Simulation summary

compound; symmetry; system; theory; remark; result
cubic Pd7Ge; Fm-3m, cubic; +1.2% biaxial strain in the (001) plane; optPBE-vdW; -; "density of states N(E) averaged over approximately EF ± 0.2 eV 1.361 states/eV per atom; strain energy per atom 1.170 meV atom⁻¹; average in-plane stress (tensile positive) 1.014 GPa"
trigonal Cu7Ag2; P-31m, trigonal; +1.5% shear strain between [0001] and [1-100]; HSE06; doubtful; density of states N(E) averaged over approximately EF ± 0.2 eV 0.197 states/eV per atom
hexagonal PtMo2Se2Te4; P-6m2, hexagonal; +2% biaxial strain in the (0001) plane, other dimensions held; rev-vdW-DF2; -; "density of states N(E) averaged over approximately EF ± 0.2 eV 0.391 states/eV per atom; strain energy per atom 7.415 meV atom⁻¹; average in-plane stress (tensile positive) 2.462 GPa"
ZnBiP; P3m1; -; PBEsol; -; "density of states N(E) averaged over approximately EF ± 0.2 eV 0.375 states/eV per atom; avg. Fermi velocity vF 8.151 10⁵ m/s"
orthorhombic TaRh3Co3Al; Amm2, orthorhombic; +0.75% shear strain between [001] and [010]; TM; -; density of states N(E) averaged over approximately EF ± 0.2 eV 0.857 states/eV per atom
rhombohedral Ti2Ni3Rh3; R-3m, rhombohedral; -; rMS-RPBEl; -; density of states N(E) averaged over approximately EF ± 0.2 eV 0.782 states/eV per atom
tetragonal Hf3Ge2; P4/mbm, tetragonal; +4.5% shear strain between [001] and [110]; PBEsol; -; "density of states N(E) averaged over approximately EF ± 0.2 eV 0.690 states/eV per atom; strain energy per atom 13.00 meV atom⁻¹; shear stress τ 5.004 GPa"
γ′-TiCo3; -; -1.5% biaxial strain in the (110) plane; MVS; doubtful; "density of states N(E) averaged over approximately EF ± 0.2 eV 0.916 states/eV per atom; avg. Fermi velocity vF 2.644 10⁵ m/s; spin polarization P close to the Fermi level -91.06 %; largest on-site spin moment 1.237 μB"
Mg4IrPtAl2; P-6m2; +1% biaxial strain in the (0001) plane; r2SCAN; -; "density of states N(E) averaged over approximately EF ± 0.2 eV 0.459 states/eV per atom; average in-plane stress (tensile positive) 2.271 GPa"
tetragonal V3Re5; P4/mmm, tetragonal; -; AM05; -; density of states N(E) averaged over approximately EF ± 0.2 eV 0.794 states/eV per atom
tetragonal Cd5S2Se3; I4/mmm, tetragonal; -; optB88-vdW; -; density of states N(E) averaged over approximately EF ± 0.2 eV 0.239 states/eV per atom
monoclinic Zn2GaAl; C2/m, monoclinic; +2.4% biaxial strain in the (001) plane; HSE06; doubtful: the k-mesh, or the interpolation on it, may be too coarse; "density of states N(E) averaged over approximately EF ± 0.2 eV 0.273 states/eV per atom; avg. Fermi velocity vF 13.76 10⁵ m/s"